At the HSE06 on r²SCAN geometries level, an O atom (bonded to 4 In; 3.37 Å from the defect) at an O vacancy holding one H (charge +1; as H on metal; the missing O was bonded to 4 In; nearest metals In at 2.2 Å, In at 2.2 Å, In at 2.4 Å, In at 2.6 Å and In at 3.6 Å) in glassy In₂O₃ (remark: such values missed their lab check; a learned potential made the glass; includes a lasting rearrangement of the glass) shows a ¹⁷O quadrupolar coupling constant C_Q of -1.80 MHz.